Calculations on magnesium replacing tin in rutile tin dioxide [P4₂/mnm, No. 136] (charge -1, spin 1/2, about Cs symmetry, nucleus: Sn with 6 O at 2.06 to 2.07 Å, 4.82 Å from the atom with the most spin, mean of 2 alike) with r2SCAN on HSE06 geometries (remark: the isotropic part lacks core polarization) yield an isotropic ¹¹⁹Sn hyperfine coupling a of 22.4 MHz and an axial ¹¹⁹Sn hyperfine coupling b (A∥ = a + 2b) of -0.39 MHz.